Simulation summary

formula, system, functional, remark, result
pristine Cu(100), "reaction MoCl5 → MoCl4* + Cl* at a full inhibitor layer of (dimethylamino)trimethylsilane (bound by SiMe3(NMe2) → SiC5H14N* + ½ H2; 2.0 per nm²), surface cell area 1.01 nm²", rev-vdW-DF2//r²SCAN+rVV10, not checked against measurements; an unconfirmed saddle, "transition-state energy (relative to the separated reactants) -1.43 eV; shift of the transition-state energy by the inhibitor (inhibited less uninhibited surface, each at its best site) 1.52 eV"
clean TiN (100) facet, "reaction RuO4 → RuO3* + O* at a full inhibitor layer of (dimethylamino)dimethyl(octyl)silane (bound by SiMe2(nOct)(NMe2) → SiC12H28N* + ½ H2; 1.1 per nm²), surface cell area 1.78 nm²", optB88-vdW//r²SCAN+rVV10, not checked against measurements; other bonds change too, reaction energy (from the separated reactants to the adsorbed products) -7.85 eV
amorphous HfO2 with 6.7 OH per nm², "reaction O-H* + Hf(NMe2)4 → O-Hf(NMe2)3* + HNMe2 (Hf(NMe2)4 = tetrakis(dimethylamido)hafnium) at a full inhibitor layer of FC6H4NH2 (bound by FC6H4NH2 + OH* → C6H5NF* + H2O; 3.3 per nm²), less one molecule per cell,, 1.19 nm² cell, gas at 10 Pa", transition-state theory on ωB97M-V//r²SCAN+rVV10, not checked against measurements; one patch of a glass that a learned potential made; with estimated vibrations, "log10 of the net rate per site in s⁻¹, ignoring competing reactions (150 °C) 0.4; log10 of the net rate per site in s⁻¹, ignoring competing reactions (250 °C) -0.8; log10 of the net rate per site in s⁻¹, ignoring competing reactions (350 °C) -1.6"
amorphous SiO₂ surface bearing 4.1 OH groups per nm², "tris(methylcyclopentadienyl)yttrium adsorbed on a full inhibitor layer of (dimethylamino)trimethylsilane (bound by SiMe3(NMe2) + H* → SiC3H9* + C2H7N; 2.8 per nm²), 1.45 nm² surface unit cell, gas-phase pressure of 10 Pa", transition-state theory on HSE06-D3(BJ)//r²SCAN+rVV10, not checked against measurements; one patch of a glass that a learned potential made; the slab has a lower form; with estimated vibrations, "log10 of the equilibrium fractional coverage by the intact molecule, ignoring reactions (250 °C) -7.4"
pristine W(110), "reaction Hf(NMe2)4 → Hf(NMe2)3* + NMe2* (Hf(NMe2)4 = tetrakis(dimethylamido)hafnium) at a full inhibitor layer of butyltrihydroxysilane (bound by Si(nBu)(OH)3 → SiC4H11O3* + ½ H2; 5.4 per nm²), less one molecule per cell,, surface cell area 1.48 nm²", rev-vdW-DF2//r²SCAN+rVV10, "not checked against measurements; from a constrained structure, not a true saddle; the inhibitors move aside, over an unknown barrier; the reference layer relaxed to a lower form", "transition-state energy (relative to the separated reactants) 5.18 eV; activation barrier (from the adsorbed state) 5.72 eV; shift of the transition-state energy by the inhibitor (inhibited less uninhibited surface, each at its best site) 8.19 eV"
bare Ru(0001), "reaction Hf(NMe2)4 → C8H23HfN4* + H* (by C-H scission; Hf(NMe2)4 = tetrakis(dimethylamido)hafnium) at a full inhibitor layer of octylphosphonic acid (bound by OctPO3H2 → PC8H18O3* + ½ H2; 5.7 per nm²), less one molecule per cell,, 1.57 nm² cell, gas at 10 Pa", transition-state theory on rev-vdW-DF2//r²SCAN+rVV10, "not checked against measurements; from a constrained structure, not a true saddle; the final products' energy is unknown; the reference layer relaxed to a lower form; with estimated vibrations", "log10 of the net rate per site in s⁻¹, ignoring competing reactions (150 °C) -79.0; log10 of the net rate per site in s⁻¹, ignoring competing reactions (250 °C) -65.2; log10 of the net rate per site in s⁻¹, ignoring competing reactions (350 °C) -55.8"
"hydroxylated wurtzite ZnO(0001), with 5.6 bridging OH per nm²", "tetrakis(dimethylamido)hafnium adsorbed on a full inhibitor layer of aniline (bound by aniline + OH* → C6H6N* + H2O; 4.9 per nm²), less one molecule per cell,, 1.44 nm² cell", transition-state theory on HSE06-D3(BJ)//r²SCAN+rVV10, not checked against measurements; the polar slab has an unscreened field; with estimated vibrations, log10 of the rate constant of molecular desorption in s⁻¹ (150 °C) 11.5; log10 of the rate constant of molecular desorption in s⁻¹ (250 °C) 12.9
"disordered RuO2 layer on Ru(0001), with 3.8 OH per nm² (a model of ruthenium's native oxide)", "reaction O-H* + Ru(EtCp)2 → O-Ru(EtCp)* + EtCpH (Ru(EtCp)2 = bis(ethylcyclopentadienyl)ruthenium) at a full inhibitor layer of acetic acid (bound by AcOH + OH* → C2H3O2* + H2O; 3.8 per nm²), less one molecule per cell,, 1.57 nm² cell, gas at 10 Pa", transition-state theory on optB88-vdW//r²SCAN+rVV10, not checked against measurements; its electronic state is in doubt; one patch of a glass that a learned potential made; the reference layer relaxed to a lower form; with estimated vibrations, "log10 of the net rate per site in s⁻¹, ignoring competing reactions (150 °C) -11.2; log10 of the net rate per site in s⁻¹, ignoring competing reactions (250 °C) -9.4; log10 of the net rate per site in s⁻¹, ignoring competing reactions (350 °C) -8.2"
"Si(100)-(2×1), with one OH and one H on each dimer, and every OH on the same side of the row", "tetrakis(ethylmethylamido)hafnium adsorbed, 1.18 nm² cell", transition-state theory on ωB97M-V//r²SCAN+rVV10, not checked against measurements; crowded by its periodic images, Arrhenius activation energy of molecular desorption (250 °C) 1.26 eV; log10 of the rate constant of molecular desorption in s⁻¹ (150 °C) 7.1; log10 of the rate constant of molecular desorption in s⁻¹ (250 °C) 10.0; log10 of the rate constant of molecular desorption in s⁻¹ (350 °C) 11.9
amorphous MoO3 with 4.1 OH per nm² (a model of molybdenum's native oxide), "(2,4-dimethylpentadienyl)(ethylcyclopentadienyl)ruthenium adsorbed, 1.46 nm² cell", rev-vdW-DF2//r²SCAN+rVV10, not checked against measurements; an electron probably moves on adsorption; its electronic state is in doubt; one patch of a glass that a learned potential made; the adsorbed molecule is an ion, molecular adsorption energy (negative if bound) -1.33 eV
"GaN(0001) with a mixed 3:1 OH:H₂O termination, one group on every top Ga atom", "inhibitor layer of butanethiol (bound by BuSH + OH* → C4H9S* + H2O), surface cell area 1.05 nm²", rev-vdW-DF2//r²SCAN+rVV10, r2SCAN+rVV10 missed its lab check on layers' densities and losses; the slab has a lower form; this layer may not form, reaction energy per added molecule (from 0 to 1 per nm²) -0.26 eV
amorphous WO3 with 4.1 OH per nm² (a model of tungsten's native oxide), "MoCl5 adsorbed on a full inhibitor layer of acetic acid (bound by AcOH + OH* → C2H3O2* + H2O; 3.4 per nm²), less one molecule per cell,, 1.46 nm² cell, gas at 10 Pa", transition-state theory on rev-vdW-DF2//r²SCAN+rVV10, not checked against measurements; one patch of a glass that a learned potential made; with estimated vibrations, "log10 of the equilibrium fractional coverage by the intact molecule, ignoring reactions (400 °C) -6.9"
"Mo(110), with half a layer of O in threefold hollows (2×1)", "reaction MoO2Cl2 → MoO2Cl* + Cl* at a full inhibitor layer of aniline (bound by aniline → C6H6N* + ½ H2; 3.9 per nm²), 1.82 nm² cell, gas at 10 Pa", transition-state theory on rev-vdW-DF2//r²SCAN+rVV10, "not checked against measurements; from a constrained structure, not a true saddle; the inhibitors move aside, over an unknown barrier; the product can fall back, so it assumes a further step that takes 1 s; the top may be a constrained point on the way into the layer; with estimated vibrations", "log10 of the net rate per site in s⁻¹, ignoring competing reactions (250 °C) -18.8; log10 of the net rate per site in s⁻¹, ignoring competing reactions (400 °C) -17.9; log10 of the net rate per site in s⁻¹, ignoring competing reactions (550 °C) -17.3"
β-Si3N4(0001) with 6.0 OH and 6.0 NH per nm², "reaction O-H* + Ru(EtCp)(dmpd) → O-Ru(dmpd)* + EtCpH (Ru(EtCp)(dmpd) = (2,4-dimethylpentadienyl)(ethylcyclopentadienyl)ruthenium), 1.50 nm² cell, gas at 10 Pa", transition-state theory on ωB97M-V//r²SCAN+rVV10, r2SCAN+rVV10 missed its lab check on sticking probabilities; the slab has a lower form, "log10 of the net rate per site in s⁻¹, ignoring competing reactions (150 °C) -14.6; log10 of the net rate per site in s⁻¹, ignoring competing reactions (250 °C) -11.1; log10 of the net rate per site in s⁻¹, ignoring competing reactions (350 °C) -9.3; log10 of the net rate per site in s⁻¹, ignoring competing reactions (450 °C) -8.1"